Crystal	Symmetry	Case	Method	Remark	Result
DyCu4In	#216	mobile holes (h⁺)	DFT-HSE06	-	(S²σ/τ)_max at T = 300 K 43 ×10¹⁰ W/(m K² s); (S²σ/τ)_max at T = 600 K 130 ×10¹⁰ W/(m K² s); (S²σ/τ)_max at T = 900 K 190 ×10¹⁰ W/(m K² s)
β-silver gallium oxide	-	-	DFT-r2SCAN	-	largest ω_LO among the polar modes 762 cm-1
wurtzite beryllium sulphide	#186	-	DFT-r2SCAN	-	largest ω_LO among the polar modes 671 cm-1
Sb2Se	#164	-	r²SCAN+rVV10	-	computed E_g 0.00 eV
ordered CuGeAs0.5P1.5	#5	T = 300 K	DFT-r2SCAN	metallic, and in good metals electrons carry most of the heat; the lattice part leaves out scattering by electrons, so may be too high	lattice thermal conductivity along the a axis within a single 100 nm grain 7.3 W/m-K; lattice thermal conductivity along the b axis within a single 100 nm grain 5.6 W/m-K; κ_L along c in a single 100 nm grain 7.0 W/m-K
BaAuSb	P63/mmc	holes	r²SCAN + SOC	The undoped crystal's own electrons and holes change the coefficient by 10 μV/K or more up to 10²⁰ per cm³ at 300 K, up to 10²⁰ at 600 K and up to 10²⁰ at 900 K, and the second set's often at heavier doping and lower temperature too. Those values, of which some even have their sign reversed, hang on the overlap, and on giving electrons and holes the same relaxation time. r2SCAN can close a real gap	600 K Seebeck coefficient when doped to 1e+18 carriers per cubic centimeter -7 μV K⁻¹; 600 K Seebeck coefficient when doped to 1e+19 carriers per cubic centimeter -2 μV K⁻¹; 600 K Seebeck coefficient when doped to 1e+20 carriers per cubic centimeter 21 μV K⁻¹; 600 K Seebeck coefficient when doped to 1e+21 carriers per cubic centimeter 38 μV K⁻¹
MnSc2VO6	#1	-	r²SCAN+U	-	averaged Mn self-IFC 154 N/m; averaged Sc self-IFC 242 N/m; averaged V self-IFC 359 N/m; averaged O self-IFC 190 N/m
BaSrCaWO6	#2	-	DFT-r2SCAN	-	Fröhlich electron-phonon coupling parameter for holes 9.31; mean LO phonon frequency ω_LO 62 meV
ordered CdGe0.5Si0.5As2	#82	mobile holes (h⁺)	r²SCAN + SOC	The undoped crystal's own electrons and holes change the coefficient by 10 μV/K or more up to 10¹⁸ per cm³ at 900 K, and the second set's often at heavier doping and lower temperature too. Those values hang on the gap, and on giving electrons and holes the same relaxation time. r2SCAN usually makes a gap too narrow. HSE06 gives these bands a gap of 1.01 eV	900 K Seebeck coefficient when doped to 1e+18 carriers per cubic centimeter 346 μV K⁻¹; 900 K Seebeck coefficient when doped to 1e+19 carriers per cubic centimeter 431 μV K⁻¹; 900 K Seebeck coefficient when doped to 1e+20 carriers per cubic centimeter 256 μV K⁻¹; 900 K Seebeck coefficient when doped to 1e+21 carriers per cubic centimeter 118 μV K⁻¹
chromium disulfide	#160	T = 300 K	r²SCAN+rVV10	-	median group speed of heat-carrying modes in the direction of poorest heat conduction 1.4 km/s; median lifetime of heat-carrying phonons along the direction of lowest thermal conductivity 63 ps
tetragonal silver indium diselenide	-	T = 300 K	r²SCAN+rVV10	-	100 × F_cubic/F_harmonic at classical thermal displacements 24; percentage contribution of four-phonon processes to the scattering of heat-carrying phonons 45; Wigner coherence term as a percentage of total κ_L 22
Li2NiO2	#71	T = 600 K	r²SCAN+U	-	lattice thermal conductivity along the a axis within a single 100 nm grain 20 W/m-K; lattice thermal conductivity along the b axis within a single 100 nm grain 5.1 W/m-K; κ_L along c in a single 100 nm grain 6.4 W/m-K